Calculated properties

[LDA+U] La2NiAlO6 [R-3], no spin (remark: doubtful: it includes the strain energy of another functional's geometry): relative energy E_rel (FM-initialized state taken as zero) = 951.1 meV per Ni atom
[DFT-LDA] Pt5Ni [P4/mmm], spins alternating (100) planes (remark: doubtful: it includes the strain energy of another functional's geometry): relative energy E_rel (FM-initialized state taken as zero) = -33.69 meV per Ni atom
[rMS-RPBEl] Pt₄AuNi₅ [P4/mmm], non-spin-polarized (remark: doubtful: it includes the strain energy of another functional's geometry): relative energy E_rel (FM-initialized state taken as zero) = 73.14 meV per Ni atom
[MS1] Ni₇Zn₃ [C2/m], non-spin-polarized (remark: doubtful: it includes the strain energy of another functional's geometry): relative energy E_rel (FM-initialized state taken as zero) = 38.13 meV per Ni atom
[HSE06 hybrid DFT] Au₃Ni₅ [I4̄m2], non-spin-polarized (remark: doubtful: it includes the strain energy of another functional's geometry): relative energy E_rel (FM-initialized state taken as zero) = 514.4 meV per Ni atom
[MS1] CsNiO2 [Cmcm], no spin: relative energy E_rel (FM-initialized state taken as zero) = 211.8 meV per Ni atom
[HSEsol] MgPt₂Ni [P4/mmm], non-spin-polarized (remark: doubtful: it includes the strain energy of another functional's geometry): relative energy E_rel (FM-initialized state taken as zero) = 538.3 meV per Ni atom
[r2SCAN meta-GGA] LaNi₂S₄ [I4₁/a], non-spin-polarized (remark: doubtful: the cells may differ in a second way, such as a distortion that only some of them made, so their differences needn't come from the stated change): relative energy E_rel (FM-initialized state taken as zero) = 69.00 meV per Ni atom
[r2SCAN-L] Ni₅In [Cmmm], non-spin-polarized (remark: doubtful: it includes the strain energy of another functional's geometry): relative energy E_rel (FM-initialized state taken as zero) = 14.21 meV per Ni atom
[HSE03] Pd₂Ni [I4/mmm], alternating spin-up and spin-down (101) planes (remark: doubtful: it includes the strain energy of another functional's geometry): relative energy E_rel (FM-initialized state taken as zero) = 43.45 meV per Ni atom
[HSEsol] Cu3Au-type PtNi₃, alternating spin-up and spin-down (111) planes (remark: doubtful: it includes the strain energy of another functional's geometry): relative energy E_rel (FM-initialized state taken as zero) = 100.3 meV per Ni atom
[TM] Ni₅Sn [R32], alternating spin-up and spin-down (101̄0) planes (remark: doubtful: it includes the strain energy of another functional's geometry): relative energy E_rel (FM-initialized state taken as zero) = 0.49 meV per Ni atom